Calculated properties

beta-aluminium titanate / HSE / ε_inf 3.61 / refractive index 1.90 / optical birefringence 0.092 / normal-incidence reflectance below the band gap 0.096 / electronic dipole polarizability 9.02 Å³ per formula unit; vs observed: refractive index 2.04 (orthorhombic, at 589 nm, greatest principal value)
ilmenite-type LiNbO3 (R-3) / r²SCAN / ε_inf 4.15 / ε_ion 17.4 / refractive index 2.04 / optical birefringence 0.386 / normal-incidence reflectance below the band gap 0.117 / electronic dipole polarizability 6.81 Å³ per formula unit; vs observed: LiNbO3 (R3c): electronic permittivity 4.5 (single crystal, at 1060 nm, square of refractive index at 1.06 um), refractive index 2.2 (at 1550 nm), size of the birefringence 0.09 (single crystal, at 589 nm)